crystal & case & method & remark & result \\
\hline
CdTe & missing Cd atom, total magnetic moment 0 μB for q = 0 and 1 μB for q = -1 & DD-r2SCAN & one charge is never the lowest (negative U); one vibration describes it poorly; such barriers missed their lab check, and real ones can be far lower & classical electron-capture energy barrier from the crossing of the configuration-coordinate curves, initial charge 0 0.05 eV \\
clean GaSb (110) facet & reaction As(CH3)3(g) → As(CH3)2* + CH3* (dissociative adsorption; As(CH3)2 goes to the Sb atom and CH3 to the Ga atom) at two bonded surface atoms (bare Ga and bare Sb), surface supercell of 1.58 nm² & r2SCAN+rVV10 & this method missed its lab check on barriers; a lower path may exist; one fragment hasn't reached its own site & Ea (relative to the adsorbed state) 2.34 eV; energy of the transition state above the separated reactants 1.22 eV \\